Relaxed structures from a DFT study of an O vacancy near the interface of amorphous Al2O3 on ZnO(11-20)

They can include metastable forms and reference structures, such as a clean host or a free molecule. Learned potentials proposed many of the starting structures, and made any amorphous part.

A periodic cell (Al100O277Zn128, charge +1, net moment 1 μB), relaxed in HSE06:
505
Lattice="11.2082 10.4233 0 -11.2082 10.4233 0 0 0 24.4161" pbc="T T T"
Zn 7.513 13.151 0.24
Zn -3.67 13.113 0.258
O -7.272 7.17 0.505
O 3.94 7.17 0.499
O -1.495 1.744 0.562
Zn 3.833 5.167 0.598
O -3.659 10.049 0.584
O 7.563 10.057 0.577
Zn -1.667 10.215 0.591
Zn 9.56 10.215 0.562
O -1.565 12.179 0.581
Zn 3.83 15.589 0.613
O -3.656 4.622 0.713
O 1.865 4.635 0.729
O -3.646 15.023 0.696
O 1.861 15.052 0.748
Zn 1.864 2.635 0.77
O -1.737 7.286 0.83
Zn -3.579 7.927 0.811
Zn 1.986 7.919 0.763
Zn 7.636 7.94 0.804
O -9.213 9.824 0.797
O 1.997 9.818 0.814
O -7.426 12.512 0.821
O 3.775 12.516 0.844
Zn 1.853 13.05 0.789
O -1.733 17.718 0.81
Zn 1.99 18.347 0.765
Zn -1.895 5.255 0.92
Zn -7.468 10.503 0.916
Zn 3.738 10.505 0.924
Zn -1.895 15.682 0.91
Zn -0.856 2.532 2.248
Zn 4.828 7.818 2.246
O -4.494 12.509 2.196
O 6.719 12.519 2.194
Zn -4.566 15.628 2.241
O 4.728 4.657 2.271
Zn -4.571 5.214 2.265
O 6.683 7.208 2.331
Zn -6.382 7.817 2.253
O -6.344 9.808 2.327
O -0.832 9.786 2.341
O 4.873 9.81 2.33
O 10.382 9.783 2.321
Zn -10.175 10.416 2.341
Zn -4.488 10.554 2.299
Zn 6.727 10.565 2.288
Zn -0.868 12.957 2.256
O 4.727 15.083 2.286
O 1.048 1.984 2.372
O -0.803 4.532 2.361
Zn 1.034 5.238 2.45
O -4.527 7.215 2.354
O 1.118 7.192 2.422
Zn -0.735 7.829 2.425
Zn 1.03 10.409 2.355
O 1.031 12.401 2.388
Zn -6.335 13.112 2.381
Zn 4.876 13.115 2.394
O -0.806 14.959 2.356
O 1.123 17.615 2.424
Zn -0.73 18.251 2.409
Zn 1.032 15.661 2.465
O -1.729 1.974 3.921
O -3.621 4.607 3.926
Zn 3.872 5.237 3.943
O -7.297 7.217 3.906
O 3.908 7.216 3.894
Zn 7.622 7.815 3.941
O -3.599 9.803 3.899
O 7.612 9.803 3.887
Zn 9.48 10.417 3.944
O -7.304 12.403 3.94
O -1.734 12.398 3.931
O 3.903 12.401 3.949
Zn -3.597 13.051 3.856
Zn 7.617 13.057 3.855
O -3.624 15.026 3.911
Zn 2.025 2.585 3.975
O 2.019 4.567 3.994
Zn -1.745 5.18 3.991
O -1.719 7.164 3.996
Zn -3.587 7.816 3.968
Zn 2.041 7.843 4.017
O -9.184 9.818 3.976
O 2.026 9.816 3.987
Zn -7.306 10.416 3.954
Zn -1.731 10.418 3.965
Zn 3.902 10.414 3.956
Zn 2.022 13.003 3.984
O 2.02 14.986 4.001
Zn -1.749 15.6 3.986
Zn 3.871 15.661 3.956
O -1.718 17.586 3.98
Zn 2.046 18.27 4.017
Zn -0.779 2.576 5.541
Zn 4.833 7.802 5.541
Zn -4.498 10.408 5.546
Zn 6.708 10.414 5.529
O -4.497 12.392 5.514
O 6.714 12.395 5.513
Zn -0.778 12.995 5.55
Zn -4.52 15.617 5.54
O 1.095 1.963 5.599
O -0.779 4.556 5.59
O 4.813 4.578 5.551
Zn -4.517 5.201 5.556
Zn 1.087 5.186 5.621
O -4.505 7.181 5.596
O 1.101 7.168 5.62
O 6.697 7.176 5.561
Zn -6.369 7.803 5.553
Zn -0.774 7.789 5.602
O -6.368 9.781 5.557
O -0.784 9.772 5.582
O 4.841 9.78 5.561
O 10.426 9.772 5.562
Zn -10.122 10.407 5.592
Zn 1.084 10.403 5.603
O 1.096 12.383 5.609
Zn -6.365 13.017 5.559
Zn 4.843 13.019 5.567
O -0.778 14.977 5.582
O 4.817 15.002 5.56
Zn 1.088 15.607 5.624
O 1.107 17.59 5.619
Zn -0.765 18.213 5.581
O 7.646 9.76 7.144
Zn -3.548 12.979 7.135
Zn 7.656 12.988 7.137
O -3.566 14.962 7.141
O -1.683 1.936 7.183
Zn 2.044 2.571 7.215
O -3.569 4.544 7.157
O 2.031 4.551 7.232
Zn -1.696 5.159 7.229
Zn 3.896 5.178 7.188
O -1.697 7.142 7.222
O -7.29 7.16 7.183
O 3.909 7.159 7.17
Zn -3.564 7.778 7.216
Zn 2.036 7.779 7.239
Zn 7.656 7.784 7.151
O -9.174 9.762 7.198
O -3.562 9.756 7.159
O 2.033 9.76 7.211
Zn -7.303 10.391 7.171
Zn -1.693 10.37 7.232
Zn 3.9 10.39 7.175
Zn 9.515 10.379 7.204
O -7.292 12.373 7.174
O -1.679 12.353 7.192
O 3.919 12.371 7.183
Zn 2.045 12.989 7.224
O 2.036 14.97 7.23
Zn -1.695 15.578 7.218
Zn 3.9 15.603 7.195
O -1.69 17.564 7.203
Zn 2.05 18.205 7.234
Zn -4.499 15.573 8.748
Zn -0.736 2.532 8.798
O -0.755 4.51 8.843
O 4.841 4.539 8.809
Zn -4.501 5.155 8.769
O 6.723 7.133 8.788
Zn -0.745 7.749 8.825
Zn -6.355 7.773 8.805
Zn 4.853 7.774 8.779
O -6.355 9.749 8.773
O 4.853 9.748 8.779
O 10.452 9.735 8.826
Zn -10.102 10.383 8.818
Zn -4.476 10.353 8.797
Zn 1.103 10.376 8.835
Zn 6.721 10.37 8.771
O -4.456 12.34 8.778
O 6.748 12.346 8.78
Zn -0.733 12.942 8.811
Zn -6.321 12.979 8.771
Zn 4.879 12.984 8.786
O -0.753 14.927 8.831
O 4.834 14.965 8.819
Zn -0.713 18.182 8.787
O 1.144 1.942 8.863
Zn 1.115 5.135 8.877
O -4.486 7.134 8.859
O 1.126 7.122 8.875
O -0.757 9.728 8.857
O 1.15 12.36 8.874
Zn 1.116 15.555 8.866
O 1.14 17.543 8.87
O -3.556 4.494 10.345
Zn 7.745 7.755 10.306
O -3.541 14.927 10.327
O -1.627 1.855 10.437
Zn 3.926 5.129 10.441
O -7.267 7.121 10.431
O -1.653 7.067 10.435
O 3.944 7.113 10.405
O -9.176 9.72 10.405
O -3.52 9.671 10.371
O 2.044 9.716 10.417
O 7.689 9.694 10.353
Zn -7.318 10.376 10.366
Zn 3.899 10.371 10.382
O -1.624 12.259 10.446
O -7.223 12.366 10.398
O 3.988 12.355 10.413
Zn -3.483 12.93 10.368
Zn 7.713 12.937 10.378
Zn 3.903 15.565 10.441
O -1.641 17.509 10.398
Zn 2.114 2.544 10.479
O 2.051 4.537 10.506
Zn -1.675 5.072 10.499
Zn -3.519 7.705 10.467
Zn 2.072 7.752 10.466
Zn 9.57 10.29 10.51
Zn 2.113 12.957 10.498
O 2.03 14.955 10.504
Zn -1.664 15.509 10.477
Zn 2.074 18.177 10.474
Zn -1.646 10.258 10.554
O -6.315 9.722 11.925
O 4.921 9.702 11.949
Zn -0.572 2.38 12.004
Zn -4.422 5.076 12.025
Zn 4.874 7.721 12.013
O -4.426 12.224 12.014
Zn -0.581 12.798 12.018
Zn -4.357 15.539 12
O 1.31 1.802 12.148
O -0.679 4.351 12.09
Zn -0.743 7.605 12.089
Zn -6.354 7.732 12.076
Zn -10.026 10.25 12.139
Zn -4.42 10.193 12.063
Zn 6.801 10.199 12.064
O 6.792 12.242 12.05
Zn -6.316 12.911 12.062
Zn 4.883 12.92 12.086
O -0.715 14.779 12.085
O 4.868 14.945 12.107
O -6.268 14.958 12.111
Zn -0.8 18.052 12.091
Zn 1.168 5.087 12.24
O 1.23 7.152 12.248
O -0.693 9.589 12.213
Zn 1.193 10.245 12.157
O 1.298 12.219 12.162
Zn 1.125 15.527 12.205
O 1.168 17.59 12.242
O -0.723 20.057 12.17
O -4.488 7.063 12.252
O -3.195 4.121 13.137
O -3.246 14.492 13.139
O -2.246 16.844 13.052
O -1.983 6.503 13.221
O 8.02 9.224 13.203
O -3.147 9.256 13.204
O -8.581 9.414 13.229
O 2.662 9.412 13.219
O 2.498 4.181 13.413
O 3.784 6.792 13.403
O -1.917 11.941 13.417
O -7.468 12.031 13.379
O 3.716 12.034 13.381
O 9.306 11.953 13.42
Al -3.48 12.813 13.411
Al 7.755 12.865 13.432
O 2.411 14.629 13.431
O 3.705 17.216 13.402
Al -7.078 10.313 13.509
Al 4.142 10.326 13.533
Al 4.036 5.034 13.613
Al -3.356 7.553 13.584
Al 2.302 7.759 13.584
Al -1.616 15.227 13.633
Al 3.971 15.466 13.612
Al 2.237 18.186 13.593
Al -1.548 4.816 13.652
Al 2.192 2.402 13.754
Al 2.165 12.822 13.788
Al -1.618 9.933 13.901
Al 9.588 10.002 13.853
Al -2.918 18.126 14.015
O 0.588 2.869 14.372
O 0.231 5.542 14.357
O -5.691 9.95 14.445
O 0.538 13.315 14.358
O 0.103 16.022 14.357
O 5.508 10.012 14.508
O -0.115 0.257 14.604
O -0.114 10.687 14.605
O -1.307 18.68 14.583
O -1.259 8.34 14.839
O -4.469 12.38 14.791
Al -0.832 12.362 14.836
O 6.794 12.432 14.831
Al -0.808 1.954 14.851
O -6.261 14.686 14.906
O 4.905 14.65 14.851
O -1.674 3.705 15.085
Al -0.055 7.069 15.149
O 1.372 8.117 15.094
O -1.718 14.129 15.087
O 1.313 18.554 15.114
Al 1.276 14.813 15.233
Al -0.133 17.537 15.206
Al 1.288 4.344 15.309
O -3.684 7.334 15.336
Al -4.425 10.642 15.365
Al 6.797 10.7 15.395
O 7.568 7.192 15.512
O -2.651 10.398 15.524
O 8.559 10.373 15.496
O 2.76 5.567 15.742
Al -10.204 9.881 15.706
Al 0.984 9.856 15.704
O -8.77 10.817 15.703
O 2.411 10.804 15.714
O 2.502 13.415 15.746
O 2.737 15.988 15.686
O 2.529 3.004 15.786
Al -5.097 13.588 15.929
Al 6.143 13.654 15.949
Al 3.764 14.576 16.246
Al 3.773 4.176 16.297
O -4.353 4.865 16.25
O -6.25 7.682 16.332
Al -2.223 7.804 16.274
Al -4.894 6.536 16.42
O 4.992 7.71 16.357
O -4.336 15.185 16.438
O -1.073 1.816 16.606
Al 6.218 6.421 16.59
O -0.895 6.658 16.639
O -1.042 12.251 16.608
Al -1.152 14.006 16.749
O -0.928 17.063 16.7
Al -1.228 3.573 16.792
Al 3.15 11.941 16.848
O 0.397 14.837 16.84
O 0.371 4.369 16.887
Al -8.053 11.939 16.864
O 4.634 13.113 16.922
Al -2.496 17.805 16.869
Al 3.439 6.786 16.991
O -4.89 10.369 17.036
O -6.57 13.136 16.964
Al 3.443 17.156 16.985
O 6.369 10.49 17.088
Al -1.738 10.624 17.079
Al 9.46 10.582 17.065
O -0.115 9.736 17.205
O -0.087 20.163 17.182
O -3.988 12.915 17.303
O 7.258 13.189 17.355
O 4.623 5.442 17.492
O 4.511 15.772 17.478
Al -6.2 9.104 17.612
Al 5.033 9.156 17.62
O 1.737 6.844 17.736
O -2.493 8.777 17.688
O 1.74 17.24 17.733
O 8.842 8.851 17.824
O -7.275 10.489 17.848
O 3.935 10.515 17.837
Al -3.785 4.584 17.91
Al -3.747 14.531 17.937
Al 0.194 5.926 17.984
O -4.02 6.582 18
O 7.344 6.843 17.98
Al 0.239 16.314 18.008
O -2.011 4.445 18.143
O -2.022 14.743 18.121
Al 7.029 11.71 18.238
Al -4.212 11.479 18.265
O -7.339 7.894 18.417
O 3.875 7.937 18.416
O -9.06 12.025 18.429
O 2.15 12.051 18.435
O -2.52 11.113 18.63
O 8.679 11.19 18.609
O 2.802 4.167 18.796
Al -0.153 19.45 18.833
Al -3.621 8.078 18.87
Al -0.113 9.038 18.857
O 2.769 14.589 18.932
Al 4.522 4.469 19.021
Al 7.601 8.306 19.001
Al 4.503 14.911 19.044
Al 1.337 3.065 19.081
O -0.513 7.314 19.128
O -5.061 9.114 19.142
O -0.524 17.709 19.134
Al 2.358 7.693 19.152
O 6.108 9.189 19.186
Al -8.397 10.551 19.181
Al 2.831 10.587 19.182
Al 1.327 13.473 19.16
O -4.942 14.487 19.232
O 6.264 14.617 19.232
Al 2.351 18.082 19.16
O -9.604 9.241 19.291
O 1.625 9.278 19.296
O -0.331 2.417 19.353
O 0.423 4.77 19.41
O -0.333 12.783 19.421
O 0.35 15.142 19.382
Al -1.225 3.974 19.737
Al -1.249 14.339 19.748
O -4.925 11.83 19.941
O 6.291 11.942 19.93
Al -1.525 11.655 20.103
Al 9.693 11.714 20.065
O -0.823 9.931 20.207
O 10.383 9.966 20.186
O -2.551 2.806 20.298
O -2.591 13.172 20.276
O 2.186 6.672 20.482
O -3.062 7.725 20.494
Al -5.518 10.212 20.472
Al 5.695 10.331 20.487
Al 6.987 13.591 20.513
O 2.178 17.051 20.491
Al 2.31 4.84 20.636
Al -1.408 6.979 20.647
O 8.166 7.783 20.557
O -7.316 10.283 20.648
Al -4.258 13.48 20.572
O 4.189 4.755 20.743
O 3.896 10.35 20.658
Al 2.38 15.223 20.72
Al -1.418 17.363 20.652
O 1.809 3.06 20.84
O 4.223 15.146 20.799
O -1.713 5.248 20.901
O 1.768 13.478 20.918
O -1.775 15.637 20.879
O -4.311 4.401 21.805
O -0.174 7.657 21.767
O -4.576 9.627 21.84
O 6.625 9.677 21.841
O -4.362 14.771 21.798
O -0.182 17.998 21.769
O -1.065 1.212 21.95
Al -0.336 20.401 21.943
Al -0.331 9.912 21.968
O -9.831 10.612 22.016
O 1.373 10.584 22.042
O -1.089 11.578 21.978
Al 5.268 5.078 22.086
O -5.755 6.841 22.144
O 5.458 6.836 22.145
Al 1.603 7.108 22.139
Al -4.111 7.776 22.117
Al 7.094 7.786 22.138
Al 5.306 15.505 22.12
Al 1.599 17.514 22.144
Al 1.664 1.994 22.177
Al 1.637 12.381 22.228
O 1.824 5.287 22.336
Al -8.085 10.113 22.334
Al 3.129 10.119 22.341
O 1.862 15.704 22.393
Al -2.542 4.953 22.495
O -8.287 8.276 22.526
O 2.936 8.282 22.521
Al -2.572 15.353 22.496
O -7.902 11.999 22.7
O 3.291 11.998 22.735
O -2.725 6.795 22.776
O -2.749 17.185 22.785
O -2.421 3.316 23.11
O -2.431 13.711 23.071
Al -1.078 2.293 23.356
Al -6.637 7.923 23.4
Al 4.573 7.929 23.397
Al -1.1 12.684 23.366
O -1.043 19.65 23.399
O 0.687 2.796 23.463
O -1.04 9.221 23.453
O 0.661 13.159 23.512
O -6.6 14.588 23.474
O 4.64 14.59 23.505
Al -0.981 17.785 23.53
O -0.901 5.329 23.581
Al -0.979 7.366 23.553
O -6.698 9.807 23.558
O 4.512 9.813 23.568
Al -4.854 10.151 23.603
Al 6.355 10.171 23.605
O -5.084 11.989 23.609
O 6.116 12.001 23.632
O -0.901 15.732 23.575
Al 0.849 5.086 23.748
Al -6.651 12.813 23.654
Al 4.548 12.818 23.675
O -4.828 8.24 23.806
O 6.384 8.257 23.798
Al 0.846 15.532 23.78
O 0.88 6.991 23.898
O 0.869 17.418 23.913
